Simulation summary

We ran HSE06 on Fr2BaSrF6 in Fm-3m (under biaxial strain of +1% in the (111) plane) and found that its volume is 24.5 Å³ per atom.
When BaFeRhP2 in I-4m2 is calculated with HSE06, the volume is 18.6 Å³ per atom.